First-principles data

Q: What does r2SCAN give for MoAl4 (Cm)?
A: The volume per atom is 16 Å3/atom.

Task: estimate the vdW-DF3-opt1 result for Y3CuZnAg (I4/mmm).
Answer: volume per atom 22 Å3/atom

Q: What does SevenNet-l3i5 (machine-learned potential) give for Zr2BiO2 (I4/mmm)?
A: The volume per atom is 17 Å3/atom.

Q: What does SevenNet-l3i5 (machine-learned potential) give for NiAu2In (I4/mmm)?
A: The volume per atom is 17 Å3/atom.